Computed values

| compound | case | method | remark | C_Q (e²qQ/h) of ¹⁷O [MHz] |
|---|---|---|---|---|
| non-crystalline InGaZnO₄ | O atom (bonded to 2 In and 1 Ga; 3.09 Å from the defect) at an O vacancy holding one H (charge +1; as H on metal; the missing O was bonded to 3 In and 1 Zn; nearest metals Zn at 1.8 Å, In at 2.2 Å, In at 2.3 Å, In at 2.5 Å and Zn at 3.0 Å) | HSE06 on r2SCAN geometries | such values missed their lab check; a learned potential made the glass | 4.90 |